First-principles data

PBEsol gives Bi2 Nb3 Ti3 [R32] a lowest optical-branch frequency at the BZ center (negative for an imaginary mode) of 69.45 cm-1.
PET-MAD-S 1.6 (machine-learned potential) predicts that Nb1 Ta2 Te6 [C2/m] has a lowest optical-branch frequency at the BZ center (negative for an imaginary mode) of 42.40 cm-1.
PBE predicts that Cu1 In1 S1 Se1 [R3m] has a lowest optical-branch frequency at the BZ center (negative for an imaginary mode) of 39.56 cm-1.
PET-OMat-S (machine-learned potential) gives Ni3 Ru1 [Pmmn] a lowest optical-branch frequency at the BZ center (negative for an imaginary mode) of 134.1 cm-1.
PBEsol gives Cd1 Hg1 S1 Te1 [P3m1] a lowest optical-branch frequency at the BZ center (negative for an imaginary mode) of 21.65 cm-1.
SevenNet-l3i5 (machine-learned potential) predicts that Hf1 N2 W1 [P-6m2] (remark: doubtful: it relaxed to a cell whose proportions differ from the given one's by over 8%) has a lowest optical-branch frequency at the BZ center (negative for an imaginary mode) of 104.9 cm-1.
rev-vdW-DF2 gives Hf1 S2 Se2 Sn1 [Pm] a lowest optical-branch frequency at the BZ center (negative for an imaginary mode) of 35.11 cm-1.
PET-OMat-S (machine-learned potential) gives Mo1 Ta1 W3 [Fmm2] a lowest optical-branch frequency at the BZ center (negative for an imaginary mode) of 73.88 cm-1.
PET-OMAD-S (machine-learned potential) predicts that Pb3 S2 Se1 [Imm2] (remark: doubtful) has a lowest optical-branch frequency at the BZ center (negative for an imaginary mode) of 24.70 cm-1.
PBEsol predicts that Ge1 Ni1 Ru1 Si1 [P2_1] has a lowest optical-branch frequency at the BZ center (negative for an imaginary mode) of 113.4 cm-1.
PBEsol gives Pb4 S1 Se1 Te2 [C2/m] a lowest optical-branch frequency at the BZ center (negative for an imaginary mode) of 37.74 cm-1.
PBEsol predicts that Mo1 Si6 W2 [C222] has a lowest optical-branch frequency at the BZ center (negative for an imaginary mode) of 156.4 cm-1.
PBEsol predicts that InGaAlN3 [Cm] has a lowest optical-branch frequency at the BZ center (negative for an imaginary mode) of 130.1 cm-1 and a direction-averaged optical dielectric constant of 6.134.
SevenNet-l3i5+D3(BJ) (machine-learned potential) gives Ag2 Cl5 Na3 [C2/m] a lowest optical-branch frequency at the BZ center (negative for an imaginary mode) of 44.35 cm-1.
PBE+D3(BJ) predicts that Mo3 S5 Se1 [Cm] has a lowest optical-branch frequency at the BZ center (negative for an imaginary mode) of 163.4 cm-1.
SevenNet-0 (machine-learned potential) gives Co1 Fe1 Ni1 [P3m1] a lowest optical-branch frequency at the BZ center (negative for an imaginary mode) of 78.04 cm-1.
PBEsol gives ordered Zr0.5Ti0.5Si [Pmn2_1] a lowest optical-branch frequency at the BZ center (negative for an imaginary mode) of 159.7 cm-1.
PET-OMAD-S (machine-learned potential) predicts that Ge3 Si2 Sn1 [I-4m2] has a lowest optical-branch frequency at the BZ center (negative for an imaginary mode) of 52.65 cm-1.
SevenNet-0 (machine-learned potential) gives Ba1 F2 I2 Sr1 [P2_1/m] a lowest optical-branch frequency at the BZ center (negative for an imaginary mode) of 20.06 cm-1.
MACE-MPA-0 (machine-learned potential) gives Li2 Nb1 O6 Ta1 [Amm2] a lowest optical-branch frequency at the BZ center (negative for an imaginary mode) of 60.48 cm-1.
PBEsol gives Ru2 Ta1 V1 [P4/mmm] a lowest optical-branch frequency at the BZ center (negative for an imaginary mode) of 112.5 cm-1.
PBE gives ordered AlP0.75As0.25 [R3m] a lowest optical-branch frequency at the BZ center (negative for an imaginary mode) of 70.21 cm-1.
PBEsol gives Al1 Co2 Fe3 [P4/mmm] a lowest optical-branch frequency at the BZ center (negative for an imaginary mode) of 145.2 cm-1.
PET-OMat-S (machine-learned potential) gives Co1 Ni1 Si6 Ti1 [I4mm] a lowest optical-branch frequency at the BZ center (negative for an imaginary mode) of 138.4 cm-1.